Simulation summary

Compound, Space group, Functional, net magnetic moment μ [μB/atom]
RhVO4, P43, r²SCAN, 0.0
VGe2, I4/mmm, r²SCAN, 0.0